DFT results

| compound | system | theory | remark | result |
|---|---|---|---|---|
| product complex of the gas-phase silylation Ni(CH2CHCH2)Cp + Si2H6 → Ni(SiH3)Cp + SiH3CH2CHCH2 | singlet spin state | ωB97M-V//ωB97X-D3(BJ) | not checked against measurements | ΔH(298 K) relative to separated reactants -68.5 kJ mol⁻¹ |
| gas-phase negative ion formation via e⁻ + YOF → YF⁻ + O | - | ωB97M-V//ωB97X-D3(BJ) | not checked against measurements | thermodynamic threshold (T = 0 K) 5.92 eV |